| Formula | Space group | System | Functional | Remark | Result |
|---|---|---|---|---|---|
| ordered Sc0.25In0.375Ga0.375N | Cm | neutral vacancy on the Ga sublattice (site 3 of 3), 32-atom simulation cell | GGA-PBEsol | doubtful: the cell, or its vacuum, may be too small for this result | total magnetic moment per cell 1 μB; maximum local spin moment 0.317 μB |
| tetragonal scheelite BiVO4 | I41/a | Ir substituting for V, 1 in 4 | r2SCAN+D3(BJ) | - | total magnetic moment per cell 2 μB; maximum local spin moment 0.827 μB |
| chalcopyrite zinc tin phosphide | I-42d | Mg on the Sn site, site fraction 1/10 | HSE06 | doubtful | total magnetic moment per cell 0.249 μB; maximum local spin moment 0.011 μB |
| rock-salt MgSe | Fm-3m | Sn substituting for Se, 1 in 27 | LC-ωPBE | - | total magnetic moment per cell 2 μB; maximum local spin moment 0.682 μB |
| GaIn2BP4 | Pm | neutral vacancy on the P sublattice (site 4 of 4), 32-atom simulation cell | r²SCAN | doubtful: the moment doesn't fit the electron count, so bands are partly filled on this k-mesh | total magnetic moment per cell 0.833 μB; maximum local spin moment 0.126 μB |
| orthorhombic cadmium diphosphide | - | Fe on the Cd site, site fraction 1/8 | LDA | - | total magnetic moment per cell 4 μB; maximum local spin moment 2.959 μB |
| lead tetraborate | Pmn21 | Ga on the Pb site, site fraction 1/4 | N12 | doubtful | total magnetic moment per cell 0.333 μB; maximum local spin moment 0.149 μB |
| orthorhombic barium disilicide | - | Ag on the Si site (site 2 of 3), site fraction 1/16 | MS1 | - | total magnetic moment per cell 0.999 μB; maximum local spin moment 0.074 μB |
| cubic zirconium vanadate | Pa-3 | Fe on the Zr site, site fraction 1/4 | r²SCAN | - | total magnetic moment per cell 4 μB; maximum local spin moment 3.242 μB |
| YKO2 | P63/mmc | neutral vacancy on the K sublattice, 32-atom simulation cell | AM05 | - | total magnetic moment per cell 1.003 μB; maximum local spin moment 0.067 μB |
| ordered In0.5Ga0.5Te | - | Ni on the In site in a sheet, site fraction 1/9 | r2SCAN+rVV10 | doubtful: the moment doesn't fit the electron count, so bands are partly filled on this k-mesh | total magnetic moment per cell 1.5 μB; maximum local spin moment 0.870 μB |
| NpCs2Br6 | Fm-3m | S on the Br site, site fraction 1/24 | GGA-PBEsol | not the ground state | total magnetic moment per cell 11 μB; maximum local spin moment 2.978 μB |
| TiO2-II | Pbcn | Re substituting for Ti, 1 in 8 | GGA-PBEsol | - | total magnetic moment per cell 3 μB; maximum local spin moment 1.310 μB |
| strontium hexafluorogermanate | R-3 | neutral vacancy on the F sublattice, 32-atom simulation cell | r²SCAN | - | total magnetic moment per cell 1 μB; maximum local spin moment 0.199 μB |
| Ga7AlN8 | P3m1 | C substituting for N (site 6 of 8), 12.5% C | r²SCAN | doubtful: the k-mesh, or the interpolation on it, may be too coarse | total magnetic moment per cell 0.263 μB; maximum local spin moment 0.170 μB |
| cubic CaSiO3 perovskite | Pm-3m | Re substituting for Ca, 1 in 7 | GGA-PBEsol | - | total magnetic moment per cell 5 μB |
| YBa2O3F | P4/nmm | Rb on the Ba site (5-fold site), site fraction 1/8 | r²SCAN | - | total magnetic moment per cell 0.918 μB; maximum local spin moment 0.180 μB |
| Ni4CaO8 | R-3m | Au on the Ni site (site 1 of 2), site fraction 1/8 | HISS | - | total magnetic moment per cell 5 μB; maximum local spin moment 1.756 μB |
| rhombohedral BiFeO3 | R3c | Sr substituting for Bi, 1 in 8 | MS-PBEl | - | total magnetic moment per cell 3.003 μB; maximum local spin moment 3.910 μB |
| CoB2SnO6 | R-3 | F on the O site, site fraction 1/18 | r²SCAN | - | total magnetic moment per cell 8 μB; maximum local spin moment 2.490 μB |
| RhNa2F6 | P-31m | neutral Na self-interstitial, 27-atom simulation cell | r²SCAN | - | total magnetic moment per cell 2 μB; maximum local spin moment 0.487 μB |
| GaNi2O4 | I41/amd | Co on the Ni site, site fraction 1/8 | HSE06 | - | total magnetic moment per cell 11 μB; maximum local spin moment 1.541 μB |
| LiNbO3-type PbZnO3 | R3c | neutral vacancy on the Zn sublattice, 40-atom simulation cell | r²SCAN | - | total magnetic moment per cell 2 μB; maximum local spin moment 0.184 μB |
| wolframite-type magnesium molybdate | P2/c | Hf on the Mo site, site fraction 1/4 | r2SCAN+rVV10 | - | total magnetic moment per cell 2 μB; maximum local spin moment 0.711 μB |